Computed values

## Zr₄NiCu [#124], neutral V_Cu, supercell size: 24 atoms, reference: pure elements
LDA results
remark: doubtful: it includes the strain energy of another functional's geometry
formation energy: 1.5 eV

## In₆Ga [#12], neutral In_Ga, supercell of 28 atoms, under indium-rich conditions
r²SCAN results
formation energy: 0.1 eV

## ScMoO₄F [#12], neutral V_O (site 2 of 3), supercell size: 28 atoms, reference: pure elements
PBEsol results
formation energy: 5.4 eV

## AgSn₂ [#139], neutral Cᵢ, supercell of 27 atoms, under silver-rich conditions
LDA results
remark: doubtful: it includes the strain energy of another functional's geometry
formation energy: 3.4 eV

## Pd₇Au₂ [#162], neutral V_Au, supercell of 27 atoms, under gold-rich conditions
r²SCAN results
formation energy: 1.3 eV

## La₂Pt₄Ga₃Al [#115], neutral Pt_Ga (4-fold site), supercell size: 30 atoms, reference: pure elements
PBEsol results
formation energy: 0.6 eV

## GaAl3N4 [P-4m2], neutral Al vacancy (site 2 of 2), 32-atom cell, from the pure elements
LDA results
remark: doubtful: it includes the strain energy of another functional's geometry
formation energy: 8.8 eV

## Sn₅Ge₄Si₇ [#6], neutral V_Sn (next to 1 Ge, 2 Si and 1 Sn), supercell size: 32 atoms, reference: pure elements
PET-OMAD-S (machine-learned potential) results
formation energy: 0.7 eV

## RhPt12In3 [P4/mmm], neutral Pt vacancy (site 3 of 5), 32-atom cell, from the pure elements
r²SCAN results
formation energy: 1.0 eV

## Ta4VN5 [P-6m2], neutral Ta vacancy (site 2 of 2), 40-atom cell, from the pure elements
r²SCAN+D3(BJ) results
formation energy: 4.0 eV

## Ta3MoC2 [P3m1], neutral Ta vacancy (site 1 of 3), 24-atom cell, from the pure elements
PET-OMat-S (machine-learned potential) results
formation energy: 4.5 eV

## Si13C [Imm2], neutral C-on-Si antisite (site 3 of 7), 28-atom cell, C-rich
MACE-MPA-0 (machine-learned potential) results
formation energy: 1.9 eV

## In₂NAs [#26], neutral V_In (site 2 of 2), supercell size: 32 atoms, reference: pure elements
r²SCAN+SOC results
formation energy: 3.5 eV

## Yb₃Pd₄ [#148], neutral Yb_Pd (site 1 of 3), supercell of 28 atoms, under palladium-rich conditions
r²SCAN results
remark: doubtful: it includes the strain energy of another functional's geometry
formation energy: 3.6 eV

## Y₃NiAl₃Ge₂ [#157], neutral Ge_Al, supercell size: 27 atoms, reference: pure elements
AM05 results
remark: doubtful: it includes the strain energy of another functional's geometry
formation energy: 0.2 eV

## Ta4WCr [P4/mmm], neutral W-on-Cr antisite, 24-atom cell, from the pure elements
PBEsol results
formation energy: -0.2 eV